{"compound": "extra Cu atom in hydrogenated amorphous silicon carbide (SiC:H) with 42% H", "system": "charge +1, mean over cells", "method": "r2SCAN", "remark": "not checked against measurements; the glass is a bond-switching model", "barrier to migrate 10 Å from its lowest site [eV]": 1.41}